low-density amorphous InGaZnO4 (4.75 g/cm³), Ga atom (bonded to 4 O at 1.83 to 1.86 Å), defect-free, quenched sample 7 by LAK on r2SCAN geometries (remark: such values missed their lab check; a learned potential made the glass) -> ⁷¹Ga C_Q 9.4 MHz